First-principles data

compound & symmetry & expt. & theory & energy of formation [eV per atom] \\
\hline
metatitanic acid & Imm2 & - & r²SCAN+rVV10 & -2.13 \\
Y3CI4 & P2_1/m & - & r²SCAN+rVV10 & -1.32 \\
PtB & P-3m1 & - & r2SCAN & -0.20 \\
KBaNb2O6 & P4/mmm & - & r2SCAN & -2.98 \\
Ac2CCl2 & R-3m & - & r²SCAN+rVV10 & -1.57 \\
CuScOS & P4/nmm & - & PBEsol & -1.96 \\
FrLaO2 & P4/nmm & - & HSE06 & -2.52 \\
Zr2BCl2 & P-3m1 & - & r²SCAN+D4 & -1.66 \\
eta-Ti3N2 & - & - & r2SCAN & -1.67 \\
ThU3B8 & P6/mmm & - & PBEsol & -0.52 \\
sudovikovite (platinum diselenide) & - & - & r²SCAN+rVV10 & -0.44 \\
SbI2F6 & Fmmm & - & optB86b-vdW & -1.69 \\
La2NIBr2 & Ima2 & - & r2SCAN & -2.09 \\
Ga2ZrSe4 & R3m & - & r²SCAN+rVV10 & -1.06 \\
Sn6SiF16 & C2/c & - & r²SCAN+rVV10 & -2.68 \\
HfGeTe & P4/nmm & - & r²SCAN+rVV10 & -0.77 \\
ThNCl & P4/nmm & - & r²SCAN+rVV10 & -2.51 \\
Na3Pt4B2 & Amm2 & - & PBEsol & -0.34 \\
MgP & Fm-3m & - & PBEsol & -0.23 \\
Cu2In3Si6As9 & P1 & - & HSE06 & -0.16 \\
CaO & P63/mmc & CaO (NaCl type, Fm-3m): formation enthalpy -635.5 kJ/mol & r²SCAN+rVV10 & -3.23 \\
MgPtSn & R-3m & - & r2SCAN & -0.70 \\
LaLuBiO2 & Imma & - & r²SCAN+rVV10 & -2.94 \\
honeycomb sodium iridate & - & - & r2SCAN & -1.37 \\
In2Sn3I2 & P-4m2 & - & r²SCAN+rVV10 & -0.22 \\
(NO2)BF4 & Cm & - & optB86b-vdW & -1.79 \\
ytterbium(II) chloride & Pnnm & YbCl2 (Pbca): formation enthalpy -191.1 kcal/mol (298 K) & r2SCAN & -2.61 \\
Mg3InSb3 & P63mc & - & r2SCAN & -0.34 \\
Bi2Ge2Sb2Se3 & P-3m1 & - & r²SCAN+D4 & -0.20 \\
Ta3W2NiSi3 & Amm2 & - & r2SCAN & -0.51 \\
ScGeS3 & P-31m & - & r²SCAN+rVV10 & -1.23 \\
LiNiCuSi & F-43m & - & r2SCAN & -0.33 \\